First-principles data

Compound  Symmetry  Functional  Minimum over k of Ec(k) − Ev(k) in r2SCAN-based G0W0 [eV]  G₀W₀/r²SCAN gap difference Eg(direct) − Eg(fundamental) [eV]
orthorhombic Si3O6N2  Fmm2  G₀W₀@r²SCAN  10.23  0.00